Calculated properties

crystal & system & functional & remark & enthalpy change from the free reactants at 298 K [kJ mol⁻¹] \\
\hline
pre-reactive complex for gas-phase ligand exchange between NbI5 and BH3 to form NbHI4 and BH2I & total electron spin 0 & r2SCAN-D4//ωB97X-D3(BJ) & not checked against measurements & -36.0 \\
the reactant complex of the gas-phase abstraction Ru(C2H5)Cp(CO)2 + H → Ru(C2H4)Cp(CO)2 + H2 & doublet & PW6B95-D3(BJ)//ωB97X-D3(BJ) & not checked against measurements & -1.1 \\
the reactant complex of the gas-phase protolysis MoF6 + N2H4 → Mo(NH2NH)F5 + HF & singlet & PBE0-D3(BJ)//ωB97X-D3(BJ) & not checked against measurements & -79.0 \\
intermediate species in the vapor-phase oxidative addition CuCl + SiH4 → CuH(SiH3)Cl & total spin 0, having both the existing and the new bonds & ωB97M-V//ωB97X-D3(BJ) & not checked against measurements & -85.1 \\